At the r2SCAN level, Al1 Na1 S6 Si2 [Cc] shows a formation energy of -1.03 eV/atom.
At the r2SCAN level, Ac2 Cu1 Rb1 Se3 Te1 [Cc] shows a formation energy of -1.69 eV/atom.
According to r2SCAN, Ba3O2(O2) [I4/mmm] has a formation energy of -2.44 eV/atom.
At the r2SCAN level, Li1 N3 Nb1 Ti1 [Imm2] shows a formation energy of -1.44 eV/atom.
At the r2SCAN level, As2 Ca1 Fe1 Zn1 [P2_1/c] shows a formation energy of -0.66 eV/atom.
At the PBEsol level, YTe [Pm-3m] shows a formation energy of -1.27 eV/atom.
According to r2SCAN, Ga2 Mg1 Ni1 [Cmcm] has a formation energy of -0.34 eV/atom.
At the r2SCAN level, A-type yttrium(III) oxide [P-3m1] shows a formation energy of -3.82 eV/atom. Experiment gives Y2O3 (Ia-3) a formation enthalpy of -1900 kJ/mol (298 K).
According to r2SCAN+rVV10, 1T'''-molybdenum(IV) sulfide has a formation energy of -0.79 eV/atom. In the lab, MoS2 (P63/mmc) shows a formation enthalpy of -65.8 kcal/mol (298 K, crystalline, fluorine bomb calorimetry).
At the r2SCAN+D4 level, thiogallate-type cadmium thioaluminate shows a formation energy of -1.16 eV/atom.
According to r2SCAN, Al2 Hf1 Zn1 [P3_121] has a formation energy of -0.42 eV/atom.
According to r2SCAN+rVV10, F6 Pb2 Ra1 [I4/mmm] has a formation energy of -3.07 eV/atom.
At the r2SCAN+rVV10 level, Bi2ZrO4Cl2 [P4/mmm] shows a formation energy of -2.19 eV/atom.
According to r2SCAN, LuMgPdPt [F-43m] has a formation energy of -1.00 eV/atom.
According to r2SCAN, CsCl-type SnSb [Pm-3m] has a formation energy of 0.27 eV/atom.
At the LDA level, Nb1 S2 Sb1 [R-3m] shows a formation energy of -0.81 eV/atom.